Simulation summary

Crystal  Space group  Case  Method  Result
MgLuZn  P-62m  on the lattice of MgLaZn  r2SCAN+SOC  D(E) averaged from about 0.2 eV below to about 0.2 eV above EF 0.740 states/eV per atom
monoclinic CdZn2SeTeS  Cm  -  PET-OMat-S (machine-learned potential)  G_VRH 21.10 GPa; modulus of elasticity (Hill average) 55.31 GPa; ν (Hill average) 0.310; polycrystalline longitudinal sound velocity 3.893 km/s; S-wave velocity of the polycrystalline material 2.041 km/s; elastic-constant Debye temperature TD 228.5 K